compound; space group; functional; formation energy [eV per atom]
Pb2HgLi; #166; r²SCAN; -0.08